Computed values

HSE06 predicts that a Pb-type Ge dangling bond (•Ge≡Ge3) near the interface between Ge(001) and nitrided GeO2 (at a depth of 0.9 Å in the Ge from interface 2) (remark: one site in one model; one charge is only metastable; this method failed its lab check on Si and SiC) has a vertical trap level ET − EV(Ge) for charge +1 → 0 of -0.01 eV, a lattice relaxation energy following the vertical +1 → 0 transition of 0.32 eV and a total mass-weighted displacement, +1/0 of 4.4 amu^½ Å.